Simulation summary

According to transition-state theory on ωB97M-V//r²SCAN+rVV10, the reaction O-GaMe2* + H2O → O-GaMe(OH)* + CH4 (co-reactant's ligand exchange; following O-H* + GaMe3 → O-GaMe2* + CH4; the grafted Ga is bonded to one O and one OH of the surface) on hydroxylated β-Ga2O3(010) with 5.8 terminal and 5.8 bridging OH/nm² (1.37 nm² slab cell) (remark: r2SCAN+rVV10 missed its lab check on barriers) has a log10 of the rate of crossing the barrier in s⁻¹ (from the gas at 1 Torr, per free site, 100 °C) of -0.3, a log10 of the rate of crossing the barrier in s⁻¹ (from the gas at 1 Torr, per free site, 200 °C) of 0.1, a log10 of the rate of crossing the barrier in s⁻¹ (from the gas at 1 Torr, per free site, 300 °C) of 0.4, a log10 of the rate of crossing the barrier in s⁻¹ (from the gas at 1 Torr, per free site, 400 °C) of 0.6, a log10 of the rate constant of crossing the barrier in s⁻¹ (from the adsorbed state, 100 °C) of 0.6 and a log10 of the rate constant of crossing the barrier in s⁻¹ (from the adsorbed state, 200 °C) of 3.2. According to transition-state theory on HSE06-D3(BJ)//r²SCAN+rVV10, the ligand transfer F* + BCl3 → Cl* + BFCl2, which hands Cl to a top Hf atom (originally bonded to 6 F) on amorphous HfF4 (1.39 nm² cell) (remark: r2SCAN+rVV10 missed its lab check on barriers; a lower path may exist; much of the barrier may be the way back from a partly reacted state; one site of one small amorphous model) has a log10 of the rate of crossing the barrier in s⁻¹ (from the gas at 1 Torr, per free site, 150 °C) of 3.7, a log10 of the rate of crossing the barrier in s⁻¹ (from the gas at 1 Torr, per free site, 250 °C) of 3.2 and a log10 of the rate of crossing the barrier in s⁻¹ (from the gas at 1 Torr, per free site, 350 °C) of 2.9. At the transition-state theory on r²SCAN+rVV10 level, the etch step (*O)Si(CH3)3 + COF2(g) → (*O)SiF(CH3)2 + CH3(COF)(g) (COF2 replacing CH3) on α-cristobalite SiO2(101) with 2.4 -OSi(CH3)3 nm⁻² and 2.4 OH nm⁻² (lateral cell area of 1.63 nm²) (remark: this method missed its lab check on barriers; the saddle may be that of another motion) shows a log10 of the rate of crossing the barrier in s⁻¹ (from the gas at 1 Torr, per free site, 25 °C) of -21.6, a log10 of the rate of crossing the barrier in s⁻¹ (from the gas at 1 Torr, per free site, 250 °C) of -12.3, a log10 of the rate of crossing the barrier in s⁻¹ (from the gas at 1 Torr, per free site, 600 °C) of -7.1, a log10 of the rate constant of crossing the barrier in s⁻¹ (from the adsorbed state, 25 °C) of -16.2, a log10 of the rate constant of crossing the barrier in s⁻¹ (from the adsorbed state, 250 °C) of -4.7 and a log10 of the rate constant of crossing the barrier in s⁻¹ (from the adsorbed state, 600 °C) of 1.4. According to transition-state theory on r²SCAN+rVV10, the reaction SiHCl3(g) → SiCl3* + H* (dissociative adsorption) at the two atoms of one dimer (bare Si and bare Si) on 2×1-reconstructed Si(001) with all other surface sites terminated by Cl (periodic cell with a 2.36 nm² cross section) (remark: this method missed its lab check on barriers) has a log10 of the rate of crossing the barrier in s⁻¹ (from the gas at 1 Torr, per free site, 400 °C) of 0.0, a log10 of the rate of crossing the barrier in s⁻¹ (from the gas at 1 Torr, per free site, 600 °C) of 0.3, a log10 of the rate of crossing the barrier in s⁻¹ (from the gas at 1 Torr, per free site, 800 °C) of 0.6, a log10 of the rate of crossing the barrier in s⁻¹ (from the gas at 1 Torr, per free site, 1000 °C) of 0.8, a log10 of the rate constant of crossing the barrier in s⁻¹ (from the adsorbed state, 400 °C) of 7.2 and a log10 of the rate constant of crossing the barrier in s⁻¹ (from the adsorbed state, 600 °C) of 8.3. According to transition-state theory on r²SCAN+rVV10, the reaction SiH2Cl2(g) → SiHCl2* + H* (dissociative adsorption) at two bonded surface atoms (bare Ge and bare Ge) on H-covered Si(110) surface, apart from the reacting sites (1.25 nm² slab cell) (remark: this method missed its lab check on barriers) has a log10 of the rate of crossing the barrier in s⁻¹ (from the gas at 1 Torr, per free site, 400 °C) of -1.1, a log10 of the rate of crossing the barrier in s⁻¹ (from the gas at 1 Torr, per free site, 600 °C) of -0.6, a log10 of the rate of crossing the barrier in s⁻¹ (from the gas at 1 Torr, per free site, 800 °C) of -0.2, a log10 of the rate of crossing the barrier in s⁻¹ (from the gas at 1 Torr, per free site, 1000 °C) of 0.1, a log10 of the rate constant of crossing the barrier in s⁻¹ (from the adsorbed state, 400 °C) of 7.1 and a log10 of the rate constant of crossing the barrier in s⁻¹ (from the adsorbed state, 600 °C) of 8.1. At the transition-state theory on r²SCAN+rVV10 level, the etch step (*N)2(*NH)GeF + HF(g) → (*N)2GeF2···*NH2 (HF adding across the Ge-N back bond (to *NH); Ge in place of the reacting Si atom) on β-Si3N4(0001) slab capped with 6.0 NH2/nm² and 6.0 NH/nm² (periodic slab with a lateral area of 1.50 nm²) (remark: this method missed its lab check on barriers; a higher saddle may lie on the way) shows a log10 of the rate of crossing the barrier in s⁻¹ (from the gas at 1 Torr, per free site, 250 °C) of -0.2, a log10 of the rate of crossing the barrier in s⁻¹ (from the gas at 1 Torr, per free site, 600 °C) of 0.8, a log10 of the rate constant of crossing the barrier in s⁻¹ (from the adsorbed state, 25 °C) of -4.6, a log10 of the rate constant of crossing the barrier in s⁻¹ (from the adsorbed state, 250 °C) of 2.7 and a log10 of the rate constant of crossing the barrier in s⁻¹ (from the adsorbed state, 600 °C) of 6.6. According to transition-state theory on RPBE//r²SCAN+rVV10, the reaction O-H* + Si2Cl6 → O-Si(SiCl3)Cl2* + HCl (first ligand exchange; SiCl3 = trichlorosilyl) on hydroxylated m-HfO2(001) with 7.6 bridging OH groups per nm² (1.06 nm² slab cell) (remark: r2SCAN+rVV10 missed its lab check on barriers; a higher saddle may lie on the way; a lower path may exist) has a log10 of the rate of crossing the barrier in s⁻¹ (from the gas at 1 Torr, per free site, 400 °C) of -11.3. According to transition-state theory on ωB97M-V//r²SCAN+rVV10, the reaction PH3(g) → PH2* + H* (dissociative adsorption; PH2 goes to the Si atom and H to the C atom) at an atom of a step's edge and a top atom bonded to it (bare C and bare Si) on bilayer-stepped 4H-SiC(0001), otherwise H-saturated (2.62 nm² slab cell) (remark: r2SCAN+rVV10 missed its lab check on barriers) has a log10 of the rate of crossing the barrier in s⁻¹ (from the gas at 1 Torr, per free site, 1100 °C) of 3.2, a log10 of the rate of crossing the barrier in s⁻¹ (from the gas at 1 Torr, per free site, 1350 °C) of 3.3, a log10 of the rate of crossing the barrier in s⁻¹ (from the gas at 1 Torr, per free site, 1600 °C) of 3.3, a log10 of the rate constant of crossing the barrier in s⁻¹ (from the adsorbed state, 1100 °C) of 9.5, a log10 of the rate constant of crossing the barrier in s⁻¹ (from the adsorbed state, 1350 °C) of 10.0 and a log10 of the rate constant of crossing the barrier in s⁻¹ (from the adsorbed state, 1600 °C) of 10.4. At the transition-state theory on rev-vdW-DF2//r²SCAN+rVV10 level, the reaction SiH3CH3(g) → SiH2CH3* + H* (dissociative adsorption) at the two atoms of one dimer (bare Ge and bare Ge) on clean Ge(001)-2x1 (2.56 nm² slab cell) (remark: r2SCAN+rVV10 missed its lab check on barriers) shows a log10 of the rate of crossing the barrier in s⁻¹ (from the gas at 1 Torr, per free site, 300 °C) of -1.0, a log10 of the rate of crossing the barrier in s⁻¹ (from the gas at 1 Torr, per free site, 400 °C) of -0.6, a log10 of the rate of crossing the barrier in s⁻¹ (from the gas at 1 Torr, per free site, 500 °C) of -0.2, a log10 of the rate constant of crossing the barrier in s⁻¹ (from the adsorbed state, 300 °C) of 6.5, a log10 of the rate constant of crossing the barrier in s⁻¹ (from the adsorbed state, 400 °C) of 7.3 and a log10 of the rate constant of crossing the barrier in s⁻¹ (from the adsorbed state, 500 °C) of 8.0. At the transition-state theory on rev-vdW-DF2//r²SCAN+rVV10 level, the reaction NH2* + H2S → SH* + NH3 (surface group's replacement) on AlN(10-10) surface with one NH2 bonded to each topmost Al atom and one H to each topmost N atom (periodic cell with a 0.93 nm² cross section) (remark: not checked against measurements) shows a log10 of the rate of crossing the barrier in s⁻¹ (from the gas at 1 Torr, per free site, 100 °C) of -9.2, a log10 of the rate of crossing the barrier in s⁻¹ (from the gas at 1 Torr, per free site, 200 °C) of -7.0, a log10 of the rate of crossing the barrier in s⁻¹ (from the gas at 1 Torr, per free site, 300 °C) of -5.5, a log10 of the rate of crossing the barrier in s⁻¹ (from the gas at 1 Torr, per free site, 400 °C) of -4.4, a log10 of the rate constant of crossing the barrier in s⁻¹ (from an intermediate, 100 °C) of -2.9 and a log10 of the rate constant of crossing the barrier in s⁻¹ (from an intermediate, 200 °C) of 0.3. At the transition-state theory on rev-vdW-DF2//r²SCAN+rVV10 level, the reaction PH3(g) → PH2* + H* (dissociative adsorption) at the two atoms of one dimer (bare Si and bare Si) on clean Si(001)-(2×1) with one top-layer As neighbour that is not bonded to the reaction site, at the nearest like site (2.36 nm² slab cell) (remark: r2SCAN+rVV10 missed its lab check on barriers) shows a log10 of the rate of crossing the barrier in s⁻¹ (from the gas at 1 Torr, per free site, 600 °C) of 4.5, a log10 of the rate of crossing the barrier in s⁻¹ (from the gas at 1 Torr, per free site, 800 °C) of 4.1 and a log10 of the rate of crossing the barrier in s⁻¹ (from the gas at 1 Torr, per free site, 1000 °C) of 4.0. According to transition-state theory on RPBE//r²SCAN+rVV10, the etch step CF4(g) → CF3 (on 1 O) + F (on 2 In) (CF4 breaking its C-F bond) on pristine bixbyite In2O3(111) (periodic slab with a lateral area of 1.78 nm²) (remark: not checked against measurements) has a log10 of the rate of crossing the barrier in s⁻¹ (from the gas at 1 Torr, per free site, 25 °C) of -37.2, a log10 of the rate of crossing the barrier in s⁻¹ (from the gas at 1 Torr, per free site, 250 °C) of -20.2 and a log10 of the rate of crossing the barrier in s⁻¹ (from the gas at 1 Torr, per free site, 600 °C) of -11.0. According to transition-state theory on r²SCAN+rVV10, the ligand transfer O* + CF4 → O-CF3* + F*, which hands F to a top Zn atom (originally bonded to 3 O) on clean w-ZnO(10-10) (lateral cell area of 1.34 nm²) (remark: not checked against measurements) has a log10 of the rate of crossing the barrier in s⁻¹ (from the gas at 1 Torr, per free site, 150 °C) of -19.7, a log10 of the rate of crossing the barrier in s⁻¹ (from the gas at 1 Torr, per free site, 250 °C) of -15.5, a log10 of the rate of crossing the barrier in s⁻¹ (from the gas at 1 Torr, per free site, 350 °C) of -12.6, a log10 of the rate constant of crossing the barrier in s⁻¹ (from the adsorbed state, 150 °C) of -13.3, a log10 of the rate constant of crossing the barrier in s⁻¹ (from the adsorbed state, 250 °C) of -8.5 and a log10 of the rate constant of crossing the barrier in s⁻¹ (from the adsorbed state, 350 °C) of -5.2. At the transition-state theory on rev-vdW-DF2//r²SCAN+rVV10 level, the etch step CF4(g) → CF3 (on 1 Ni and 1 O) + F (on 1 Ni) (CF4 breaking its C-F bond) on bare NiO(100) (1.38 nm² cell) (remark: not checked against measurements; its electronic state is in doubt; no Hubbard U) shows a log10 of the rate of crossing the barrier in s⁻¹ (from the gas at 1 Torr, per free site, 25 °C) of -29.6, a log10 of the rate of crossing the barrier in s⁻¹ (from the gas at 1 Torr, per free site, 250 °C) of -15.5, a log10 of the rate of crossing the barrier in s⁻¹ (from the gas at 1 Torr, per free site, 600 °C) of -7.8, a log10 of the rate constant of crossing the barrier in s⁻¹ (from the adsorbed state, 25 °C) of -21.5 and a log10 of the rate constant of crossing the barrier in s⁻¹ (from the adsorbed state, 250 °C) of -6.7. At the transition-state theory on rev-vdW-DF2//r²SCAN+rVV10 level, the reaction PH3(g) → PH2* + H* (dissociative adsorption) at the two atoms of one dimer (bare Si and bare Si) on clean Si(001)-2×1, with one P atom just under the site (2.36 nm² cell) (remark: r2SCAN+rVV10 missed its lab check on barriers) shows a log10 of the rate of crossing the barrier in s⁻¹ (from the gas at 1 Torr, per free site, 400 °C) of 4.7, a log10 of the rate of crossing the barrier in s⁻¹ (from the gas at 1 Torr, per free site, 600 °C) of 4.2, a log10 of the rate of crossing the barrier in s⁻¹ (from the gas at 1 Torr, per free site, 800 °C) of 3.8 and a log10 of the rate of crossing the barrier in s⁻¹ (from the gas at 1 Torr, per free site, 1000 °C) of 3.6. According to transition-state theory on RPBE//r²SCAN+rVV10, the reaction AsH3(g) → AsH2* + H* (dissociative adsorption) at the two atoms of one dimer (bare As and bare As) on clean GaAs(001)-(2×4)β2 (for a top dimer in a 2.55 nm² periodic cell) (remark: r2SCAN+rVV10 missed its lab check on barriers; a higher saddle may lie on the way) has a log10 of the rate of crossing the barrier in s⁻¹ (from the gas at 1 Torr, per free site, 400 °C) of -10.8, a log10 of the rate of crossing the barrier in s⁻¹ (from the gas at 1 Torr, per free site, 550 °C) of -8.1 and a log10 of the rate of crossing the barrier in s⁻¹ (from the gas at 1 Torr, per free site, 700 °C) of -6.2. According to transition-state theory on RPBE//r²SCAN+rVV10, the reaction AsH3(g) → AsH2* + H* (dissociative adsorption; AsH2 goes to the In atom and H to the P atom) at the two atoms of one dimer (bare In and bare P) on clean mixed-dimer InP(001)-(2×4) surface (2.77 nm² slab cell) (remark: r2SCAN+rVV10 missed its lab check on barriers) has a log10 of the rate of crossing the barrier in s⁻¹ (from the gas at 1 Torr, per free site, 400 °C) of -2.7, a log10 of the rate of crossing the barrier in s⁻¹ (from the gas at 1 Torr, per free site, 550 °C) of -1.6 and a log10 of the rate of crossing the barrier in s⁻¹ (from the gas at 1 Torr, per free site, 700 °C) of -0.9. According to transition-state theory on r²SCAN+rVV10, the reaction Si2H6(g) → SiH3* + SiH3* (dissociative adsorption; SiH3 goes to the Ge atom and SiH3 to the Sn atom) at the two atoms of one dimer (bare Ge and bare Sn) on otherwise H-covered Ge(001)-2×1 (2.56 nm² cell) (remark: this method missed its lab check on barriers) has a log10 of the rate of crossing the barrier in s⁻¹ (from the gas at 1 Torr, per free site, 300 °C) of 1.6, a log10 of the rate of crossing the barrier in s⁻¹ (from the gas at 1 Torr, per free site, 400 °C) of 1.6, a log10 of the rate of crossing the barrier in s⁻¹ (from the gas at 1 Torr, per free site, 500 °C) of 1.6, a log10 of the rate constant of crossing the barrier in s⁻¹ (from the adsorbed state, 300 °C) of 8.5, a log10 of the rate constant of crossing the barrier in s⁻¹ (from the adsorbed state, 400 °C) of 9.0 and a log10 of the rate constant of crossing the barrier in s⁻¹ (from the adsorbed state, 500 °C) of 9.3. According to transition-state theory on rev-vdW-DF2//r²SCAN+rVV10, the reaction AsH3(g) → AsH2* + H* (dissociative adsorption; AsH2 goes to the Ga atom and H to the N atom) at two bonded surface atoms (bare Ga and bare N) on clean GaN(10-10) (1.32 nm² cell) (remark: r2SCAN+rVV10 missed its lab check on barriers; a higher saddle may lie on the way) has a log10 of the rate of crossing the barrier in s⁻¹ (from the gas at 1 Torr, per free site, 700 °C) of 2.9, a log10 of the rate of crossing the barrier in s⁻¹ (from the gas at 1 Torr, per free site, 900 °C) of 3.0, a log10 of the rate of crossing the barrier in s⁻¹ (from the gas at 1 Torr, per free site, 1100 °C) of 3.1, a log10 of the rate constant of crossing the barrier in s⁻¹ (from the adsorbed state, 700 °C) of 9.9, a log10 of the rate constant of crossing the barrier in s⁻¹ (from the adsorbed state, 900 °C) of 10.4 and a log10 of the rate constant of crossing the barrier in s⁻¹ (from the adsorbed state, 1100 °C) of 10.8. At the transition-state theory on rev-vdW-DF2//r²SCAN+rVV10 level, the ligand transfer F* + HBr → Br* + HF, which hands Br to a top Ca atom (originally bonded to 7 F) on (111) facet of CaF2 (lateral cell area of 1.52 nm²) (remark: r2SCAN+rVV10 missed its lab check on barriers; a barrierless path may exist; a higher saddle may lie on the way; the products lie above the transition state; the saddle covers only a later part of the step) shows a log10 of the rate of crossing the barrier in s⁻¹ (from the gas at 1 Torr, per free site, 150 °C) of 3.8, a log10 of the rate of crossing the barrier in s⁻¹ (from the gas at 1 Torr, per free site, 250 °C) of 3.5, a log10 of the rate of crossing the barrier in s⁻¹ (from the gas at 1 Torr, per free site, 350 °C) of 3.3, a log10 of the rate constant of crossing the barrier in s⁻¹ (from the start of the path, 150 °C) of 10.9, a log10 of the rate constant of crossing the barrier in s⁻¹ (from the start of the path, 250 °C) of 11.2 and a log10 of the rate constant of crossing the barrier in s⁻¹ (from the start of the path, 350 °C) of 11.4.